{"formula": "CdSnAsSb", "sg": "Cc, no. 9", "case": "(010)-oriented surface, film 4.5 angstroms in thickness", "xc": "r2SCAN+D3(BJ)-ATM", "ionisation energy [eV]": 5.22}
{"formula": "W2IrPt", "sg": "P4/mmm, no. 123", "case": "neutral boron interstitial, relative to the pure elements, supercell of 36 atoms", "xc": "optPBE-vdW", "remark": "doubtful: it includes the strain energy of another functional's geometry", "E_form [eV]": 1.30}
{"formula": "Mg2IrAl3", "sg": "R-3m", "case": "neutral Ir vacancy, 24-atom cell", "xc": "MS-PBEl", "density of states N(E) averaged over approximately EF ± 0.4 eV [states/eV per atom]": 0.330}
{"formula": "LaPdIn4", "sg": "Cmcm, no. 63", "case": "(110)-oriented surface, film 4.4 angstroms in thickness", "xc": "HSE06", "remark": "doubtful: it includes the strain energy of another functional's geometry", "specific surface energy [J m-2]": 0.90}